First-principles data

At the MACE-MPA-0+D3(BJ) (machine-learned potential) level, Ga2CaGeO6 (R-3) (at 3 GPa) shows a volume of 11.8 Å³ per atom.
At the r2SCAN+rVV10 level, Ga3N2Sb (P3m1) (+2.25% biaxial strain in the (0001) plane) shows a volume of 17.0 Å³ per atom.
According to SevenNet-0 (machine-learned potential), Sb2S (Cmce) (at 4 GPa) has a volume of 24.8 Å³ per atom.
According to PBE+U, the nickel thallium iron oxide NiTlFeO4 (Pnma) has a volume of 11.8 Å³ per atom.
At the PBE+D3(BJ) level, GaAlSb2 (P3m1) shows a volume of 28.9 Å³ per atom.
At the PET-OMat-S (machine-learned potential) level, the potassium rubidium manganese fluoride KRbMn2F6 (Fm-3m) shows a volume of 15.8 Å³ per atom.
According to DFT-PBEsol, Zn4MgS4Se (R3m) has a volume of 20.5 Å³ per atom.
At the PET-MAD-S 1.6 (machine-learned potential) level, W5GeSi9 (Fmm2) (-0.8% uniaxial strain along [010]) shows a volume of 13.4 Å³ per atom.
At the MACE-MPA-0 (machine-learned potential) level, the calcium cerium copper oxide CaCeCuO4 (Aem2) (-0.5% biaxial strain in the (001) plane) shows a volume of 12.9 Å³ per atom.
At the DFT-PBE level, SnSiGe2 (Pm) shows a volume of 25.6 Å³ per atom.
According to DFT-r2SCAN, ZrTi3Si4 (Pm) (-0.5% biaxial strain in the (001) plane) has a volume of 15.4 Å³ per atom.
According to DFT-PBEsol, the barium zirconium titanium oxide Ba2ZrTiO6 (P4/mmm) (-2% biaxial strain in the (110) plane) has a volume of 13.2 Å³ per atom.